Ge₃Si₂C (space group #8), -1% biaxial strain parallel to (001) by DFT (r2SCAN) -> longest C–neighbour distance in the first coordination sphere 2.040 Å, strain component in the direction normal to (001) 0.567 %
CTe2 (space group Pbcn) by HSE06+D3 -> longest C–neighbour distance in the first coordination sphere 1.896 Å
YCrFeCoC (space group #47), -3% biaxial strain parallel to (001) by DFT (PBEsol) -> longest C–neighbour distance in the first coordination sphere 2.017 Å, strain component in the direction normal to (001) 1.625 %
Si₂CO₆ (space group #5), +1.5% biaxial strain parallel to (001) by DFT (PBEsol) -> longest C–neighbour distance in the first coordination sphere 1.391 Å, strain component in the direction normal to (001) -0.844 %
C₂H₁₀BN (space group #14), P = 1.5 GPa by HSE06+D3 -> longest C–neighbour distance in the first coordination sphere 1.088 Å, dilatation ΔV/V -10.08 %
CO2 (space group Pbcn), at 8 GPa by HSE06+D3 -> longest C–neighbour distance in the first coordination sphere 1.158 Å, dilatation ΔV/V -30.78 %
Si₅Ge₆C (space group #6), P = 3 GPa by DFT (r2SCAN) -> longest C–neighbour distance in the first coordination sphere 2.202 Å, dilatation ΔV/V -3.082 %
CIF₃ (space group #36) by HSE06+D3 -> longest C–neighbour distance in the first coordination sphere 1.335 Å
C15H10O2 (space group P-1), at 3 GPa by HSE06+D3 -> longest C–neighbour distance in the first coordination sphere 1.472 Å, dilatation ΔV/V -14.34 %
C₆H₄BrNO (space group #4), P = 4 GPa by HSE06+D3 -> longest C–neighbour distance in the first coordination sphere 1.410 Å, dilatation ΔV/V -21.56 %
Zr₃W₃C₅ (space group #8), +1% biaxial strain parallel to (001) by DFT (r2SCAN) -> longest C–neighbour distance in the first coordination sphere 2.378 Å, strain component in the direction normal to (001) -0.641 %
monoclinic tetrathiafulvalene (C₆H₄S₄), P = 1.5 GPa by r2SCAN+D3(BJ) -> longest C–neighbour distance in the first coordination sphere 1.349 Å, dilatation ΔV/V -8.431 %